First-principles data

Calculations on ZrZnAl2 in P4/mmm with DFT (r2SCAN) yield a calculated density of 5.24 g/cm3, a formation energy ΔE_cp relative to the most competing phases of -14 meV per atom, a crystal binding energy relative to isolated atoms of 4.10 eV atom⁻¹ and a DOS at E_F of 0.25 per eV per atom.